According to r²SCAN, Ca4NiPt4Ag (space group Pmmm) has a D_calc of 8.84 g/cm^3, a cohesive energy of 4.63 eV atom⁻¹ and a Fermi-level density of states of 0.35 per eV per atom.
At the PBE+D3 level, monoclinic (SCl2)(SCl3)2(SO4) (space group C2) shows a D_calc of 2.04 g/cm^3.
According to r²SCAN, tetragonal La2Pt4Ge3P (space group P4mm) has a D_calc of 11.40 g/cm^3, an E_hull (compound itself excluded from the hull) of 33 meV per atom, a cohesive energy of 5.62 eV atom⁻¹ and a Fermi-level density of states of 0.50 per eV per atom.
At the r²SCAN level, tetragonal CeMn4Al8 (space group I4/mmm) shows a D_calc of 4.65 g/cm^3, an E_hull (compound itself excluded from the hull) of -1 meV per atom, a cohesive energy of 3.86 eV atom⁻¹ and a Fermi-level density of states of 0.47 per eV per atom.
At the rev-vdW-DF2 level, rhombohedral SrPbTe2 (space group R-3m) shows a D_calc of 6.34 g/cm^3 and an E_hull (compound itself excluded from the hull) of 25 meV per atom.
According to r²SCAN, LiBeH3 (space group P-1) has a D_calc of 0.68 g/cm^3, an E_hull (compound itself excluded from the hull) of 27 meV per atom and a cohesive energy of 2.73 eV atom⁻¹.
At the r²SCAN+U level, triclinic V2O3 (space group P-1) shows a D_calc of 4.79 g/cm^3 and an E_hull (compound itself excluded from the hull) of 22 meV per atom. Experiment gives V2O3 (corundum, R-3c) a density of 4.87 g/cm³ (given as specific gravity).
According to PBE, KNdTe2 (space group R-3m) has a D_calc of 4.77 g/cm^3 and an E_hull (compound itself excluded from the hull) of -117 meV per atom.